Computed values

HSE06 predicts that Zr2AgAl (P4/mmm) has a lowest optical phonon at the zone centre (negative if imaginary) of 112.7 cm⁻¹.
HSE06 gives Al2ScB6 (P6/mmm, #191) a lowest optical phonon at the zone centre (negative if imaginary) of 232.2 cm⁻¹.
rVV10 gives TlMoOCl4 (C2, #5) (+0.75% isotropic strain within the (100) plane) a lowest optical phonon at the zone centre (negative if imaginary) of 30.52 cm⁻¹.
PBEsol predicts that SnTl2ZnAs4 (I-42m, #121) has a lowest optical phonon at the zone centre (negative if imaginary) of 38.60 cm⁻¹.
r2SCAN gives Sn2Ge3S2Se3 (R3m, #160) (P = 0.5 GPa) a lowest optical phonon at the zone centre (negative if imaginary) of 35.42 cm⁻¹.
PBEsol gives B20 AlPt (-1.6% isotropic strain within the (111) plane) a lowest optical phonon at the zone centre (negative if imaginary) of 102.5 cm⁻¹.
r2SCAN gives antimony(V) oxide (Fdd2, #43) a lowest optical phonon at the zone centre (negative if imaginary) of 84.16 cm⁻¹, a mean electronic relative permittivity of 3.903 and a long-wavelength refractive index (mean over directions) of 1.976. Experimentally, Sb2O5 (C2/c) has a refractive index of 2 (at 589 nm).
LDA gives 2H-NbSe2 (P63/mmc) a lowest optical phonon at the zone centre (negative if imaginary) of 13.67 cm⁻¹.
SevenNet-0 (machine-learned potential) predicts that ordered CdS0.75Te0.25 (Cmmm, #65) has a lowest optical phonon at the zone centre (negative if imaginary) of -49.66 cm⁻¹.
PBEsol predicts that Zn2MgSSe2 (P3m1, #156) (cell parameters taken from MgCd2SSe2) has a lowest optical phonon at the zone centre (negative if imaginary) of -71.66 cm⁻¹.
r2SCAN gives NbRu2Al (Fm-3m) (+1.6% uniaxial strain along [001], other dimensions held) a lowest optical phonon at the zone centre (negative if imaginary) of 195.1 cm⁻¹.
MACE-MPA-0 (machine-learned potential) predicts that Al2SbBi (I-42d, #122) has a lowest optical phonon at the zone centre (negative if imaginary) of 59.41 cm⁻¹.
PET-MAD-S 1.6 (machine-learned potential) predicts that Na2PtSe2 (Cmc21) (+1.2% uniaxial strain along [010]) has a lowest optical phonon at the zone centre (negative if imaginary) of 20.61 cm⁻¹.
r2SCAN gives ScRu2GeP (I4mm) (on the lattice of LaRu2GeP) a lowest optical phonon at the zone centre (negative if imaginary) of 61.34 cm⁻¹.
rVV10 gives ZrSnS2Se2 (Pm) (at 6 GPa) a lowest optical phonon at the zone centre (negative if imaginary) of 55.62 cm⁻¹.
HISS predicts that Al7CdLa2 (P4mm, #99) has a lowest optical phonon at the zone centre (negative if imaginary) of 31.33 cm⁻¹.
LDA predicts that YTlTe2 (R3m, #160) (cell parameters taken from TlBiTe2) has a lowest optical phonon at the zone centre (negative if imaginary) of 46.66 cm⁻¹.
r2SCAN predicts that ordered Rb0.8Cs0.2H (R-3m, #166) has a lowest optical phonon at the zone centre (negative if imaginary) of 29.59 cm⁻¹, a mean electronic relative permittivity of 2.697, a long-wavelength refractive index (mean over directions) of 1.642 and a birefringence (extraordinary less ordinary index) of 0.000.
PET-MAD-S 1.6 (machine-learned potential) gives Ba2RuRhGe2 (P-4m2) a lowest optical phonon at the zone centre (negative if imaginary) of 80.36 cm⁻¹.
r2SCAN gives TlCdRbCl6 (P312, #149) (cell parameters taken from CsCdTlCl6) a lowest optical phonon at the zone centre (negative if imaginary) of 41.79 cm⁻¹.
GFN1-xTB (tight binding) gives Si3C (P-3m1, #164) a lowest optical phonon at the zone centre (negative if imaginary) of 58.23 cm⁻¹.
MACE-MPA-0 (machine-learned potential) gives CdNiOS (P4/nmm) a lowest optical phonon at the zone centre (negative if imaginary) of -40.13 cm⁻¹.
PBEsol gives Ga2Al2P3As (P3m1) a lowest optical phonon at the zone centre (negative if imaginary) of 54.61 cm⁻¹.
PET-OMat-S (machine-learned potential) gives ScCuSnS3 (Ama2) a lowest optical phonon at the zone centre (negative if imaginary) of 47.91 cm⁻¹.